DFT results

| compound | functional | remark | result |
|---|---|---|---|
| isolated Au adatom on Ru(0001) under 1.5% biaxial tensile strain | transition-state theory on PBEsol with r2SCAN+rVV10's prefactor | not checked against measurements | per-path rate constant for hopping in the lowest-barrier direction at 25 °C 8.8e+09 s⁻¹; per-path rate constant for hopping in the lowest-barrier direction at 100 °C 2.3e+10 s⁻¹ |
| a single Al adatom on Co(0001) under 1.5% of biaxial tension | transition-state theory on r2SCAN+rVV10 with RPBE's prefactor | not checked against measurements | per-path rate constant for hopping in the lowest-barrier direction at 25 °C 5.3e+09 s⁻¹; per-path rate constant for hopping in the lowest-barrier direction at 100 °C 1.8e+10 s⁻¹; per-path rate constant for hopping in the lowest-barrier direction at 250 °C 7e+10 s⁻¹ |
| one Zr atom adsorbed on the (111) face of TiN terminated by NH in place of every atom of the next N plane | transition-state theory on RPBE with r2SCAN+rVV10's prefactor | the same calculation in r2SCAN+rVV10 missed its lab check on barriers; the adatom is metastable, as it's lower once it enters or rearranges the surface; it has partly or wholly broken a bond of the surface; an idealized termination | per-path rate constant for hopping in the lowest-barrier direction at 25 °C 1.7e-09 s⁻¹; per-path rate constant for hopping in the lowest-barrier direction at 100 °C 3.6e-05 s⁻¹; per-path rate constant for hopping in the lowest-barrier direction at 250 °C 3.2 s⁻¹; per-path rate constant for hopping in the lowest-barrier direction at 400 °C 1800 s⁻¹ |
| one cobalt adatom on a 1×1 commensurate nickel overlayer two atomic layers thick on Cu(111) | transition-state theory on RPBE with PBEsol's prefactor | not checked against measurements; the added element's arrangement is assumed; only a scale, as the barrier is under 3 kT | per-path rate constant for hopping in the lowest-barrier direction at 250 °C 2.7e+11 s⁻¹; per-path rate constant for hopping in the lowest-barrier direction at 400 °C 4.7e+11 s⁻¹ |
| a single Bi adatom on Rh(100) | transition-state theory on PBEsol with r2SCAN+rVV10's prefactor | the same calculation in r2SCAN+rVV10 missed its lab check on barriers | per-path rate constant for hopping in the lowest-barrier direction at 25 °C 0.0011 s⁻¹; per-path rate constant for hopping in the lowest-barrier direction at 100 °C 1.2 s⁻¹; per-path rate constant for hopping in the lowest-barrier direction at 250 °C 3800 s⁻¹; per-path rate constant for hopping in the lowest-barrier direction at 400 °C 330000 s⁻¹ |
| single P atom adsorbed on monolayer MoTe2 | transition-state theory on HSE06//r2SCAN+rVV10 with r2SCAN+rVV10's prefactor | the same calculation in r2SCAN+rVV10 missed its lab check on barriers | per-path rate constant for hopping in the lowest-barrier direction at 25 °C 2.7e+07 s⁻¹; per-path rate constant for hopping in the lowest-barrier direction at 100 °C 2.1e+08 s⁻¹; per-path rate constant for hopping in the lowest-barrier direction at 250 °C 2.3e+09 s⁻¹; per-path rate constant for hopping in the lowest-barrier direction at 400 °C 8.6e+09 s⁻¹ |
| isolated Rh adatom on Ni(100) | transition-state theory on r2SCAN+rVV10 with RPBE's prefactor | this method missed its lab check on barriers | per-path rate constant for hopping in the lowest-barrier direction at 25 °C 0.0018 s⁻¹; per-path rate constant for hopping in the lowest-barrier direction at 100 °C 2.1 s⁻¹; per-path rate constant for hopping in the lowest-barrier direction at 250 °C 6300 s⁻¹; per-path rate constant for hopping in the lowest-barrier direction at 400 °C 540000 s⁻¹ |
| a single Cu adatom on Al(111) under 1.5% of biaxial compression | transition-state theory on PBEsol with r2SCAN+rVV10's prefactor | not checked against measurements; only a scale, as the barrier is under 3 kT | per-path rate constant for hopping in the lowest-barrier direction at 25 °C 8.7e+11 s⁻¹; per-path rate constant for hopping in the lowest-barrier direction at 100 °C 1.1e+12 s⁻¹; per-path rate constant for hopping in the lowest-barrier direction at 250 °C 1.3e+12 s⁻¹; per-path rate constant for hopping in the lowest-barrier direction at 400 °C 1.5e+12 s⁻¹ |
| single S atom adsorbed on monolayer hexagonal BN | transition-state theory on rev-vdW-DF2 with r2SCAN+rVV10's prefactor | the same calculation in r2SCAN+rVV10 missed its lab check on barriers; the search for paths was incomplete; assumes that the spin changes freely along the path | per-path rate constant for hopping in the lowest-barrier direction at 25 °C 99 s⁻¹; per-path rate constant for hopping in the lowest-barrier direction at 100 °C 21000 s⁻¹; per-path rate constant for hopping in the lowest-barrier direction at 250 °C 9.8e+06 s⁻¹; per-path rate constant for hopping in the lowest-barrier direction at 400 °C 3e+08 s⁻¹ |
| one Mo atom coadsorbed with 0.25 monolayer of C on Ir(111) | transition-state theory on RPBE | not checked against measurements; the search for paths was incomplete; a lower route may have been missed; the added element's arrangement is assumed; the prefactor is assumed, and may be tenfold off | per-path rate constant for hopping in the lowest-barrier direction at 25 °C 2.6e-17 s⁻¹; per-path rate constant for hopping in the lowest-barrier direction at 100 °C 2.6e-11 s⁻¹; per-path rate constant for hopping in the lowest-barrier direction at 250 °C 0.00020 s⁻¹; per-path rate constant for hopping in the lowest-barrier direction at 400 °C 1.4 s⁻¹ |
| lone Y adatom on the H-terminated diamond(111) surface, one H per top-layer C atom | transition-state theory on r2SCAN+rVV10 | this method missed its lab check on barriers; the prefactor is assumed, and may be tenfold off; only a scale, as the barrier is under 3 kT | per-path rate constant for hopping in the lowest-barrier direction at 25 °C 5.7e+12 s⁻¹; per-path rate constant for hopping in the lowest-barrier direction at 100 °C 7.3e+12 s⁻¹; per-path rate constant for hopping in the lowest-barrier direction at 250 °C 1e+13 s⁻¹; per-path rate constant for hopping in the lowest-barrier direction at 400 °C 1.4e+13 s⁻¹ |
| a single Ga adatom on bare AlN(10-10) | transition-state theory on PBEsol with r2SCAN+rVV10's prefactor | the same calculation in r2SCAN+rVV10 missed its lab check on barriers | per-path rate constant for hopping in the lowest-barrier direction at 25 °C 2.9e+10 s⁻¹; per-path rate constant for hopping in the lowest-barrier direction at 100 °C 6.9e+10 s⁻¹ |
| isolated Au adatom on Zn(0001) | transition-state theory on PBEsol with r2SCAN+rVV10's prefactor | the same calculation in r2SCAN+rVV10 missed its lab check on barriers; only a scale, as the barrier is under 3 kT | per-path rate constant for hopping in the lowest-barrier direction at 250 °C 1.3e+11 s⁻¹; per-path rate constant for hopping in the lowest-barrier direction at 400 °C 2.1e+11 s⁻¹ |
| isolated Au adatom on Ta(110) under 3% biaxial tensile strain | transition-state theory on RPBE with r2SCAN+rVV10's prefactor | not checked against measurements | per-path rate constant for hopping in the lowest-barrier direction at 25 °C 1.8e+06 s⁻¹; per-path rate constant for hopping in the lowest-barrier direction at 100 °C 2.4e+07 s⁻¹; per-path rate constant for hopping in the lowest-barrier direction at 250 °C 4.5e+08 s⁻¹; per-path rate constant for hopping in the lowest-barrier direction at 400 °C 2.3e+09 s⁻¹ |
| Au adatom on bare InP(110) | transition-state theory on PBEsol with r2SCAN+rVV10's prefactor | the same calculation in r2SCAN+rVV10 missed its lab check on barriers; the program warned about an electronic state; only a scale, as the barrier is under 3 kT | per-path rate constant for hopping in the lowest-barrier direction at 100 °C 1.1e+11 s⁻¹; per-path rate constant for hopping in the lowest-barrier direction at 250 °C 2.3e+11 s⁻¹; per-path rate constant for hopping in the lowest-barrier direction at 400 °C 3.3e+11 s⁻¹ |